- ZnInAsTe in R3m, (11-20) surface, 10.7 Å film: LDA (remark: doubtful: it includes the strain energy of another functional's geometry) γ_surf 0.6 J/m²
- Mg2Y3In(10-10) surface in P-3m1, no. 164, 9.1 Å thick film: r²SCAN γ_surf 1.2 J/m²